Calculated properties

Formula, Symmetry, Case, Method, Electronic DOS in a window of about ±0.4 eV centered on the Fermi energy [states/eV per atom]
Mg2Rh, I4/mcm, "Li substituting for Mg, 1 in 16", DFT (r2SCAN), 0.419